Formula, Space group, Functional, Result
C3H3O2Br, #36, r2SCAN+D4, total magnetic moment per atom 0.0 μ_B/atom
NbS2Br2, C2/m, r2SCAN+rVV10, vacuum level difference across the freestanding monolayer 0.00 eV
LiBS2, Pna21, r²SCAN, average volume per atom 15 Å³ per atom
Zn2Mn7S9, #156, r²SCAN, volumetric mass density 3.54 g/cm³; formation energy with respect to competing phases 9 meV/atom; cohesive energy of the solid 3.98 eV per atom